First-principles data

1. K2Te3 (Pnma), Na substituting for K, 1 in 24: DFT-r2SCAN ΔE_sub 0.5 eV
2. rhombohedral Sc7NiCl12 (R-3), Ca atom occupying a Sc lattice site (next to 6 Cl), substitution level 1/14: DFT-HSE06 (remark: doubtful) calculated maximum gap around the Fermi energy 1.145 eV
3. trigonal Mg2Cd4S3Se3 (P3m1), neutral Se vacancy (next to 1 Cd and 3 Mg), 48-atom host supercell, chemical potentials taken from the elemental phases: DFT-HSE06 (remark: doubtful: it includes the strain energy of another functional's geometry) formation energy 3.8 eV
4. tetragonal MgMnAu2 (P4/mmm): DFT (LDA) net spin moment 1.0 μB per atom
5. tetragonal CaMgGa2Al (I-4m2), (100) surface plane, film thickness 10.6 Å: r²SCAN+rVV10 WF 4.0 eV
6. Pt (Fm-3m), (311) surface, 4.7 Å film: DFT-PBEsol electronic density of states near the Fermi level (within about 0.2 eV) 1.478 states/eV per atom
7. trigonal RbGaPH (P3m1): DFT (LDA) (remark: doubtful: it includes the strain energy of another functional's geometry) enthalpy of formation -0.4 eV atom⁻¹
8. trigonal MgScCu2Ga2 (P-3m1): r²SCAN+rVV10+SOC electronic density of states near the Fermi level (within about 0.4 eV) 0.400 states/eV per atom
9. alpha-CsReO4, (001) surface plane, film thickness 11.0 Å: DFT-r2SCAN ionization energy 7.7 eV
10. Ca3PdGa3Ge2 (P-62m), (10-10) surface, 6.0 Å film: WC (remark: doubtful: it includes the strain energy of another functional's geometry) specific surface energy 1.1 J/m2
11. Ru6CoCuAl8 (P4/mmm), neutral Ru vacancy (site 1 of 4), 32-atom cell: DFT-PBEsol electronic density of states near the Fermi level (within about 0.4 eV) 0.603 states/eV per atom
12. LaRh6Se8 (R-3): DFT-r2SCAN lattice parameter a 9.406 Å, unit cell dimension c 11.76 Å
13. ZrNbAlC (P-6m2), (11-20) surface, 6.3 Å film: DFT-r2SCAN calculated energy band gap 0.0 eV
14. orthorhombic Ti2VGe6 (C222), neutral Ti vacancy, 36-atom host supercell, chemical potentials taken from the elemental phases: DFT (LDA) (remark: doubtful: it includes the strain energy of another functional's geometry) formation energy 3.4 eV
15. SrCaAuAl (Amm2): WC electronic density of states near the Fermi level (within about 0.2 eV) 0.842 states/eV per atom, Fermi velocity averaged over the Fermi surface 4.141 10⁵ m/s
16. monoclinic LiCu2SbS4 (Pc): DFT-r2SCAN average electron effective mass 0.13 m_e